{"compound": "InGa4P4As", "space_group": "Cm", "method": "PBEsol", "remark": "without LO-TO splitting", "highest-frequency Γ mode without LO–TO splitting [cm^-1]": 372}
{"compound": "SrCa2Te3", "space_group": "Immm", "method": "LDA", "remark": "without LO-TO splitting", "highest-frequency Γ mode without LO–TO splitting [cm^-1]": 189}
{"compound": "La2SbTe3", "space_group": "P4/nmm", "method": "MACE-MPA-0 (machine-learned potential)", "remark": "without LO-TO splitting", "highest-frequency Γ mode without LO–TO splitting [cm^-1]": 151}
{"compound": "ZrCuGa", "space_group": "Pnma", "method": "PBEsol", "remark": "without LO-TO splitting", "highest-frequency Γ mode without LO–TO splitting [cm^-1]": 270}
{"compound": "MgLaCu2Ga2", "space_group": "P-3m1", "method": "MACE-MPA-0 (machine-learned potential)", "remark": "without LO-TO splitting", "highest-frequency Γ mode without LO–TO splitting [cm^-1]": 231}
{"compound": "Cu2SiSe4", "space_group": "I-42m", "method": "PBEsol", "remark": "without LO-TO splitting", "highest-frequency Γ mode without LO–TO splitting [cm^-1]": 393}
{"compound": "HgZn4SeTe4", "space_group": "Cm", "method": "Stillinger-Weber (force field)", "remark": "without LO-TO splitting", "highest-frequency Γ mode without LO–TO splitting [cm^-1]": 304}
{"compound": "IrAsTe", "space_group": "Pmn21", "method": "PET-OMat-S+D3(BJ) (machine-learned potential)", "remark": "without LO-TO splitting", "highest-frequency Γ mode without LO–TO splitting [cm^-1]": 272}
{"compound": "Hf2Ni4ZnAl", "space_group": "P-3m1", "method": "PET-OMat-S (machine-learned potential)", "remark": "without LO-TO splitting", "highest-frequency Γ mode without LO–TO splitting [cm^-1]": 356}
{"compound": "TiRu2Ni3Al4", "space_group": "P4mm", "method": "PBEsol", "remark": "without LO-TO splitting", "highest-frequency Γ mode without LO–TO splitting [cm^-1]": 384}
{"compound": "AgCu", "space_group": "P4/mmm", "method": "EAM (force field)", "remark": "without LO-TO splitting", "highest-frequency Γ mode without LO–TO splitting [cm^-1]": 228}
{"compound": "ScZrRuIr", "space_group": "F-43m", "method": "PET-OMAD-S (machine-learned potential)", "remark": "without LO-TO splitting", "highest-frequency Γ mode without LO–TO splitting [cm^-1]": 265}
{"compound": "Co3Ag2Al", "space_group": "C2/m", "method": "SevenNet-0 (machine-learned potential)", "remark": "without LO-TO splitting", "highest-frequency Γ mode without LO–TO splitting [cm^-1]": 281}
{"compound": "Fe2IrAl3", "space_group": "P4/mmm", "method": "r2SCAN", "remark": "without LO-TO splitting", "highest-frequency Γ mode without LO–TO splitting [cm^-1]": 405}
{"compound": "GaAl4As2Sb3", "space_group": "Cm", "method": "PBEsol", "remark": "without LO-TO splitting", "highest-frequency Γ mode without LO–TO splitting [cm^-1]": 344}
{"compound": "Fe3Ni7", "space_group": "C2/m", "method": "EAM (force field)", "remark": "without LO-TO splitting", "highest-frequency Γ mode without LO–TO splitting [cm^-1]": 445}